Computed values

formula & space group & case & theory & remark & result \\
\hline
BaIrGe (barium iridium germanide) & P2$_{1}$3, No. 198 & (001) surface plane, 6.7 Å thick layer & vdW-DF2 & doubtful: it includes the strain energy of another functional's geometry & surface energy γ 0.75 J m-2 \\
Co$_{3}$Al$_{2}$Si (cobalt aluminum silicide) & P4/mmm, No. 123 & (110) surface plane, 3.9 Å thick layer & HISS & doubtful: it includes the strain energy of another functional's geometry & surface energy γ 1.44 J m-2 \\
Fe$_{2}$Cs$_{2}$I$_{5}$Br & Cm, No. 8 & - & r²SCAN & - & average volume per atom 43.2 Å^3/atom \\
intermetallic Ta$_{2}$MnCo & P4/mmm, No. 123 & - & r²SCAN & - & length of lattice vector a 4.327 Å; lattice parameter c 3.055 Å \\